Computed values

Task: estimate the PET-OMat-S (machine-learned potential) result for In3AlNSb3 (space group Pmm2) (-1% biaxial strain in the (001) plane).
Answer: energy relative to the unstrained cell 1.095 meV/atom and mean in-plane stress, positive in tension -0.596 GPa

Task: estimate the DFT (PBEsol) result for Pd5NiGe3 (space group Amm2) (-2.4% biaxial strain in the (001) plane).
Answer: volume 14.0 Å³ per atom

Q: What does SCAN give for AgCo (space group P-6m2)?
A: The net magnetic moment is 0.92 μB per atom.

Q: What does SevenNet-0 (machine-learned potential) give for Ca2MnFeSi2 (space group P-4m2) (+6.75% shear strain between [001] and [100])?
A: The energy relative to the unstrained cell is 8.472 meV/atom and the shear stress is 2.034 GPa.